{"formula": "NiSb(10-10)/Nb3Sn(110)", "xc": "r2SCAN+rVV10", "work of separation W_sep [J/m^2]": 3.06, "shortest nearest-neighbour distance across the interface [Å]": 2.57, "contact potential difference (CPD) [eV]": 1.05}
{"formula": "InAs0.125P0.875/InP on GaP0.25Sb0.75(110)", "xc": "HSE06 with spin–orbit coupling", "electron barrier from InAs0.125P0.875 into InP [eV]": 0.0358, "hole barrier from InAs0.125P0.875 into InP [eV]": 0.0556, "theoretical band gap E_g of InAs0.125P0.875 [eV]": 1.16, "theoretical band gap E_g of InP [eV]": 1.25}
{"formula": "Pb(111) on top of MoN(10−11)", "xc": "r2SCAN+rVV10", "work of separation W_sep [J/m^2]": 1.71, "work of adhesion (capped at twice the metal surface energy) [J/m^2]": 0.931, "θ_c [°]": 0, "equilibrium interface separation d_eq [Å]": 2.27}
{"formula": "PdCoO2(0001)/InVO4(001) interface", "xc": "r2SCAN+rVV10 with HSE06 band edges", "remark": "this method failed a lab check: a barrier's change between two metals on one substrate", "n-SBH [eV]": 2.16, "p-SBH [eV]": 2.49}